Computed values

Ti5H6 (Immm, no. 71) was studied in DFT (r2SCAN), where its magnetisation equals 0.010 T and its spin polarisation at Fermi level equals 3 %.
Ca5Au2Bi (I4/mcm, no. 140) was studied in DFT (r2SCAN), where its magnetisation equals 0.018 T and its spin polarisation at Fermi level equals 20 %.
Within DFT (r2SCAN), V6Rh5Pd (Pm, no. 6) is found to have a magnetisation of 0.015 T and a spin polarisation at Fermi level of 6 %.
Within DFT (r2SCAN), Ba4PdIn (C2/c, no. 15) is found to have a magnetisation of 0.031 T and a spin polarisation at Fermi level of 35 %.
Within DFT (r2SCAN), FePdPt2 (P4/mmm, no. 123) is found to have a magnetisation of 0.83 T and a spin polarisation at Fermi level of -38 %.
CaCr3(BO3)4 (R32, no. 155) was studied in r2SCAN+U, where its magnetisation equals 0.49 T and its spin polarisation at Fermi level equals 100 %.
Within r2SCAN+U, SrAg2NpCl8 (P-1, no. 2) is found to have a magnetisation of 0.099 T.
Within DFT (r2SCAN), Gd2Co2Hg (Cmmm, no. 65) is found to have a magnetisation of 1.41 T and a spin polarisation at Fermi level of 31 %.
CsAgNpSe3 (Cmcm, no. 63) was studied in r2SCAN+rVV10, where its magnetisation equals 0.20 T.
Ba3V4(PO4)6 (P2_1, no. 4) was studied in r2SCAN+U, where its magnetisation equals 0.19 T.
TaW2Se4S2 (R3m, no. 160) was studied in r2SCAN+rVV10, where its magnetisation equals 0.036 T and its spin polarisation at Fermi level equals -44 %.
Within DFT (r2SCAN), Ta2VRu3 (Pmma) is found to have a magnetisation of 0.013 T and a spin polarisation at Fermi level of 7 %.